Calculated properties

crystal & symmetry & functional & remark & result \\
\hline
CoNi3Cu4 & Fmm2 & PET-OMat-S (machine-learned potential) & - & shear modulus (Hill average) 60.95 GPa; Young's modulus (Hill average) 163.5 GPa; highest zone-centre vibration of the computed cell 276.5 cm⁻¹; energy of mixing from NiCu and CoCu in the Pmma structure 19.03 meV/atom; Poisson's ratio (Hill average) 0.341; longitudinal speed of sound in a polycrystal 5.305 km/s \\
Cl4 Hg1 Ti2 & C2/m & BEEF-vdW & doubtful: it relaxed to a cell whose proportions differ from the given one's by over 8% & shear modulus (Hill average) 8.64 GPa; Young's modulus (Hill average) 21.57 GPa; Poisson's ratio (Hill average) 0.248 \\
ordered Ta0.25Nb0.75As0.5P0.5 & Cm & PET-OMat-S (machine-learned potential) & - & shear modulus (Hill average) 98.38 GPa; Young's modulus (Hill average) 248.8 GPa; Poisson's ratio (Hill average) 0.265; longitudinal speed of sound in a polycrystal 6.116 km/s; transverse speed of sound in a polycrystal 3.460 km/s; elastic Debye temperature 445.9 K \\
W3OsS4 & P-1 & r²SCAN & - & shear modulus (Hill average) 80.76 GPa; Young's modulus (Hill average) 206.2 GPa; Poisson's ratio (Hill average) 0.277; longitudinal speed of sound in a polycrystal 4.830 km/s; transverse speed of sound in a polycrystal 2.684 km/s; elastic Debye temperature 352.4 K \\